Simulation summary

| formula | symmetry | system | method | remark | result |
|---|---|---|---|---|---|
| a-InGaZnO (In:Ga:Zn = 3:2:1) | - | O atom (bonded to 2 In, 1 Ga and 1 Zn; to 2 In and 1 Ga without the defect; 3.84 Å from the defect) at an O vacancy (charge 0; the missing O was bonded to 1 In, 1 Ga and 2 Zn; nearest metals Ga at 1.7 Å, Zn at 2.0 Å, In at 2.4 Å, Zn at 2.5 Å and Ga at 3.2 Å) | HSE06 on r2SCAN geometries | such values missed their lab check; a learned potential made the glass | ¹⁷O quadrupolar coupling constant C_Q -1.99 MHz |
| rutile (titanium dioxide) | - | Fe-on-Ti substitution (Fe_{Ti}), charge -1, spin 5/2, about D2h symmetry, nucleus: O with 2 Ti at 1.90 to 1.91 Å and 1 Fe at 2.02 Å, 2.02 Å from the atom with the most spin, mean of 2 alike | DFT-HSE06 | - | oxygen-17 hyperfine interaction tensor eigenvalue closest to zero -9.88 MHz; principal component of A(¹⁷O) with the second-largest magnitude -10.7 MHz; principal component of A(¹⁷O) with the largest absolute value -15.5 MHz; core-polarisation term of the isotropic ¹⁷O HFCC 1.73 MHz |
| intact Si–Si bond near the interface between SiO2 and relaxed Si0.25Ge0.75(001) | - | 0.7 Å into the Si0.25Ge0.75 from interface 2, at a site bonded to 2 Ge + 1 O + 1 Si, Fermi level at the VBM of Si0.25Ge0.75 | HISS | one site in one model; not checked against measurements | relative formation energy at q = 0, referenced to the neutral site as built 0.00 eV |
| H-Si(100)(2×1) with one Si-H bond on each dimer atom | - | one impact of a neutral 15 eV Ar atom, normal incidence, impact parameter 1.92 Å to Si (1.2 Å below the top) and 0.14 Å to another Si (2.5 Å below the top), slab at 0 K | r2SCAN molecular dynamics | one trajectory, not a mean | end-of-run kinetic energy of the non-escaping atoms at t = 561 fs 4.23 eV; ΔE_pot at end of run (561 fs) 5.76 eV; E_diss (damping into the surrounding solid, end of the 561 fs run) 4.52 eV |
| wurtzite gallium nitride | - | vacancy–Sn defect pair (Vac_{N}–Sn_{Ga}), charge +1, spin 1/2, about C1 symmetry, nucleus: Ga with 4 N at 1.93 to 1.95 Å, 3.13 Å from the atom with the most spin | DFT-HSE06 | the isotropic part lacks core polarization | ⁶⁹Ga isotropic hyperfine coupling 50.8 MHz; ⁶⁹Ga anisotropic hyperfine parameter b (A∥ = a + 2b) 2.69 MHz |
| hafnia | P4_2/nmc | Er-on-Hf substitution (Er_{Hf}), growth conditions chosen to minimise the dopant's formation energy, chemical potentials of -8.21 eV (Er) and -9.07 eV (Hf) referenced to the elements | r2SCAN with HSE06 band edges | the guest's 4f shell is frozen; not checked against measurements | E_form at the VBM (q = +1) 0.01 eV; E_form at the VBM (q = 0) 1.90 eV |
| perovskite SrTiO3 with 4 Ba for Sr in 8 formula units | - | one quasi-random cell, (111) film at 0% biaxial strain, space group Cc, pseudocubic axes a ≤ b ≤ c, single domain at 0 K and fixed strain | r2SCAN+rVV10 with PBEsol's Born charges and ε∞ | this method missed its lab check; for one orientation of the dopants; the cell is polar, so this may be a frozen ferroelectric's response; omits the quantum motion that keeps real SrTiO3 non-polar | directionally averaged static relative permittivity εr 110; out-of-plane static dielectric constant 128; static relative permittivity along the a axis 124; static permittivity εb 103; static dielectric constant along c 103 |
| clean α-Al2O3(1-102) surface | - | etch step CHF3(g) → CHF2 (on 1 Al and 1 O) + F (on 1 Al) (CHF3 breaking its C-F bond), 1.22 nm² slab model | rev-vdW-DF2//r2SCAN+rVV10 | not checked against measurements | E_ads of the reactant (negative if bound) -0.62 eV; reaction energy ΔEr (product relative to isolated reactants) -1.72 eV |
| gaseous SrCp2 | - | name: bis(cyclopentadienyl)strontium | G0W0@ωB97X-D3(BJ)//ωB97X-D3(BJ) | not checked against measurements | EB of occupied level 8 (numbered from the HOMO, degenerate levels grouped) 17.5 eV; EB of occupied level 9 (numbered from the HOMO, degenerate levels grouped) 21.9 eV; EB of occupied level 10 (numbered from the HOMO, degenerate levels grouped) 26.2 eV |
| SiH2CH3 adsorbed on Si-terminated TaSi2(10-12) precovered with 11.8 Si per nm² | - | 1.53 nm² cell | optB88-vdW//rev-vdW-DF2 | the same calculation in rev-vdW-DF2 missed its lab check on clean surfaces | formation energy (gas-phase references: CH4, SiH4, H2) -0.74 eV; weakening of adsorption relative to the clean surface (positive if weaker) -0.12 eV |
| indium zinc oxide (amorphous, 1 In per 2 Zn) | - | In atom (bonded to 5 O at 2.09 to 2.26 Å), quenched structure 7, no defects | DFT-r2SCAN | such values missed their lab check, which had only other elements; a learned potential made the glass | ¹¹⁵In nuclear quadrupole coupling constant (C_Q) -94 MHz; ηQ 0.29 |
| the reaction MoO2Br2* → MoOBr2* + O* on Si-terminated tetragonal MoSi2(112) precovered with 5.6 I per nm² | - | 1.24 nm² cell | harmonic transition-state theory on r2SCAN+rVV10//rev-vdW-DF2 | the same calculation in rev-vdW-DF2 missed its lab check on clean surfaces' barriers; the barrier may be too high, as the path starts above the reactants' lowest state; the surface itself rearranges; the layer rearranges into a higher form than its reference, and a lower one may exist; the search may have missed a lower arrangement of the layer; may be too fast, as any rise to the separated fragments isn't counted | log₁₀ of the reaction probability per gas-surface collision at 300 °C, without blocking by the layer 0.0 |